Q: What does r²SCAN give for SmVO4 [I41/a]?
A: The mean phonon frequency (Sm) is 134 cm-1, the mean phonon frequency (V) is 410 cm-1 and the mean phonon frequency (O) is 436 cm-1.

Q: What does r²SCAN+rVV10 give for MgZnTe2 [No. 31]?
A: The mean phonon frequency (Mg) is 234 cm-1, the mean phonon frequency (Zn) is 135 cm-1 and the mean phonon frequency (Te) is 104 cm-1.

Task: estimate the r²SCAN result for La2InGe2 [No. 127].
Answer: mean phonon frequency (La) 100 cm-1, mean phonon frequency (In) 77 cm-1 and mean phonon frequency (Ge) 132 cm-1

Q: What does r²SCAN+rVV10 give for Bi2MnSe4 [C2/m]?
A: The mean phonon frequency (Bi) is 74 cm-1, the mean phonon frequency (Mn) is 127 cm-1 and the mean phonon frequency (Se) is 127 cm-1.

Task: estimate the r²SCAN+rVV10 result for CuAlCl4 [Pna21].
Answer: mean phonon frequency (Cu) 94 cm-1, mean phonon frequency (Al) 360 cm-1 and mean phonon frequency (Cl) 185 cm-1

Q: What does r²SCAN+rVV10 give for Ba3GeS5 [Pnma]?
A: The mean phonon frequency (Ba) is 83 cm-1, the mean phonon frequency (Ge) is 223 cm-1 and the mean phonon frequency (S) is 209 cm-1.

Task: estimate the r²SCAN result for Ca2TeO5 [C2/c].
Answer: mean phonon frequency (Ca) 221 cm-1, mean phonon frequency (Te) 258 cm-1 and mean phonon frequency (O) 437 cm-1

Q: What does r²SCAN give for BeAs2 [No. 14]?
A: The mean phonon frequency (Be) is 496 cm-1 and the mean phonon frequency (As) is 187 cm-1.

Task: estimate the r²SCAN+U+rVV10 result for cobalt(II) fluorosulfate [No. 147].
Answer: mean phonon frequency (Co) 202 cm-1, mean phonon frequency (S) 692 cm-1, mean phonon frequency (O) 530 cm-1 and mean phonon frequency (F) 362 cm-1

Task: estimate the r²SCAN+U result for KFe3(SO4)2(OH)6 [R-3m].
Answer: mean phonon frequency (K) 132 cm-1, mean phonon frequency (Fe) 248 cm-1, mean phonon frequency (H) 1662 cm-1, mean phonon frequency (S) 678 cm-1 and mean phonon frequency (O) 477 cm-1

Task: estimate the r²SCAN result for ScAuGe [P63mc].
Answer: mean phonon frequency 148 cm-1, Debye temperature of the mean phonon frequency 285 K, widest phonon gap 25 cm-1, zero point energy 27.6 meV/atom and isochoric specific heat at 298 K 0.226 J/(g K)

Task: estimate the r²SCAN result for Cr3Rh [No. 223].
Answer: mean phonon frequency (Cr) 199 cm-1 and mean phonon frequency (Rh) 153 cm-1

Task: estimate the r²SCAN result for HfP2 [Pnma].
Answer: mean phonon frequency 235 cm-1, Debye temperature of the mean phonon frequency 451 K, widest phonon gap 28 cm-1, zero point energy 43.7 meV/atom and isochoric specific heat at 298 K 0.276 J/(g K)

Q: What does r²SCAN give for lithium orthogermanate [No. 63]?
A: The mean phonon frequency (Li) is 445 cm-1, the mean phonon frequency (Ge) is 297 cm-1 and the mean phonon frequency (O) is 450 cm-1.

Task: estimate the r²SCAN+U result for CrHfTaO6 [No. 102].
Answer: mean phonon frequency (Cr) 307 cm-1, mean phonon frequency (Hf) 153 cm-1, mean phonon frequency (Ta) 174 cm-1 and mean phonon frequency (O) 463 cm-1

Q: What does r²SCAN give for CsGdP4O12 [No. 14]?
A: The mean phonon frequency (Cs) is 65 cm-1, the mean phonon frequency (Gd) is 135 cm-1, the mean phonon frequency (P) is 638 cm-1 and the mean phonon frequency (O) is 527 cm-1.

Task: estimate the r²SCAN result for YbCu4Ag [No. 216].
Answer: mean phonon frequency (Yb) 100 cm-1, mean phonon frequency (Cu) 157 cm-1 and mean phonon frequency (Ag) 95 cm-1

Task: estimate the r²SCAN result for Sr2Cu2ZrS5 [No. 12].
Answer: mean phonon frequency 179 cm-1, Debye temperature of the mean phonon frequency 343 K, widest phonon gap 7 cm-1, zero point energy 33.3 meV/atom and isochoric specific heat at 298 K 0.418 J/(g K)

Q: What does r²SCAN give for PbZr3O8 [No. 121]?
A: The mean phonon frequency (Pb) is 131 cm-1, the mean phonon frequency (Zr) is 208 cm-1 and the mean phonon frequency (O) is 427 cm-1.

Task: estimate the r²SCAN+rVV10 result for BaLaAgS3 [No. 62].
Answer: mean phonon frequency (Ag) 91 cm-1, mean phonon frequency (Ba) 81 cm-1, mean phonon frequency (La) 114 cm-1 and mean phonon frequency (S) 212 cm-1

Task: estimate the r²SCAN result for La3FeSiS7 [No. 173].
Answer: mean phonon frequency (La) 106 cm-1, mean phonon frequency (Fe) 95 cm-1, mean phonon frequency (Si) 393 cm-1 and mean phonon frequency (S) 232 cm-1

Q: What does r²SCAN give for Ru2B3 [P63/mmc]?
A: The mean phonon frequency (Ru) is 249 cm-1 and the mean phonon frequency (B) is 593 cm-1.

Task: estimate the r²SCAN result for wurtzite-stannite Cu2MgSiS4.
Answer: mean phonon frequency (Cu) 116 cm-1, mean phonon frequency (Mg) 245 cm-1, mean phonon frequency (Si) 384 cm-1 and mean phonon frequency (S) 277 cm-1

Q: What does r²SCAN+rVV10 give for Ca2SnI6 [No. 162]?
A: The mean phonon frequency (Ca) is 163 cm-1, the mean phonon frequency (Sn) is 83 cm-1 and the mean phonon frequency (I) is 71 cm-1.

Q: What does r²SCAN give for AgCu2SbS4 [I-42m]?
A: The mean phonon frequency (Ag) is 70 cm-1, the mean phonon frequency (Cu) is 108 cm-1, the mean phonon frequency (Sb) is 143 cm-1 and the mean phonon frequency (S) is 242 cm-1.

Task: estimate the r²SCAN result for Gd3Bi5O12 [I-43m].
Answer: mean phonon frequency (Gd) 126 cm-1, mean phonon frequency (Bi) 118 cm-1 and mean phonon frequency (O) 382 cm-1

Task: estimate the r²SCAN+rVV10 result for BaS3 [P-421m].
Answer: mean phonon frequency (Ba) 84 cm-1 and mean phonon frequency (S) 231 cm-1

Q: What does r²SCAN+U give for Sr3CoScO6 [No. 167]?
A: The mean phonon frequency (Sr) is 154 cm-1, the mean phonon frequency (Co) is 328 cm-1, the mean phonon frequency (Sc) is 310 cm-1 and the mean phonon frequency (O) is 409 cm-1.

Q: What does r²SCAN give for epsilon-copper(I) antimonide [No. 59]?
A: The mean phonon frequency (Cu) is 121 cm-1 and the mean phonon frequency (Sb) is 113 cm-1.

Task: estimate the r²SCAN result for Ag2GaAlS4 [No. 82].
Answer: mean phonon frequency (Ag) 68 cm-1, mean phonon frequency (Ga) 180 cm-1, mean phonon frequency (Al) 327 cm-1 and mean phonon frequency (S) 264 cm-1

Task: estimate the r²SCAN result for Sr7Os4O19 [C2/m].
Answer: mean phonon frequency (Sr) 122 cm-1, mean phonon frequency (Os) 196 cm-1 and mean phonon frequency (O) 406 cm-1

Task: estimate the r²SCAN+rVV10 result for In7Te10 [No. 155].
Answer: mean phonon frequency (In) 114 cm-1 and mean phonon frequency (Te) 98 cm-1